Calculated properties

compound	symmetry	case	method	result
Sn3Sb2Te6	Cmcm	-	r2SCAN+rVV10	heat of formation -0.18 eV atom⁻¹
MnSi	P4/mmm	(110) surface plane	r²SCAN	electron work function 4.26 eV